Simulation summary

Calculations on MnZrSnO$_{6}$ [P4$_{2}$nm] with r2SCAN+U shifted to the HSE06 gap yield a refractive index at long wavelengths of 2.24, an electronic permittivity of 5.02, a refractive index at 589 nm of 2.34, a birefringence at long wavelengths of 0.117, a birefringence at 589 nm of 0.118 and an onset of direct absorption at 1 per μm of 3.45 eV.
With r2SCAN+rVV10 shifted to the HSE06 gap, we obtain for RbAuTe$_{2}$ [P4/mbm] a refractive index at long wavelengths of 3.00, an electronic permittivity of 9.03, a refractive index at 589 nm of 4.68, a birefringence at long wavelengths of 1.025, a birefringence at 589 nm of 3.407 and an onset of direct absorption at 1 per μm of 1.79 eV.